DFT results

At the PBEsol level, AlGa (P4/mmm) shows an electronic density of states near the Fermi level (within about 0.2 eV) of 0.395 states/eV per atom and an average Fermi velocity of 14.49 10⁵ m/s.
At the PBEsol level, Co3NiCu3Zn (P-6m2) (at 4 GPa) shows an electronic density of states near the Fermi level (within about 0.2 eV) of 0.803 states/eV per atom, a spin polarization P close to the Fermi level of -52.24 % and a maximum local spin moment of 1.509 μB.
According to r2SCAN, a sheet of TaMoS4 has an electronic density of states near the Fermi level (within about 0.2 eV) of 0.400 states/eV per atom.
At the LDA level, TiNbN2 (P4/mmm) shows an electronic density of states near the Fermi level (within about 0.2 eV) of 0.455 states/eV per atom and an average Fermi velocity of 7.820 10⁵ m/s.